DFT results

Crystal	Space group	Functional	Result
CaU₃Ti₈O₂₄	P-1, #2	r²SCAN+U	total spin mag. moment incl. SO coupling 3.76 μB per formula unit
Y₃IrPd₂	Cmmm, #65	r2SCAN	mean Y Bader volume 14.9 Å^3; mean Ir Bader volume 28.7 Å^3; mean Pd Bader volume 26.0 Å^3
BaAg₂Zn₃	P6/mmm, #191	r2SCAN	orbital-resolved DOS at EF for Ba 5d (eV⁻¹ per Ba atom) 1.16; orbital-resolved DOS at EF for Ag 4d (eV⁻¹ per Ag atom) 0.049; orbital-resolved DOS at EF for Zn 3d (eV⁻¹ per Zn atom) 0.006
LaZn₂Ga₂	I4/mmm, #139	r2SCAN	plasma frequency ωp 5.06 eV; RMS Fermi velocity 8.55 ×10⁵ m/s; product of electrical resistivity ρ and carrier mean free path λ 17.1 ×10⁻¹⁶ Ω m²; plasma frequency along the direction where it is lowest 4.85 eV; largest principal plasma frequency 5.15 eV; product of resistivity and electron mean free path along the most favourable axis 16.6 ×10⁻¹⁶ Ω m²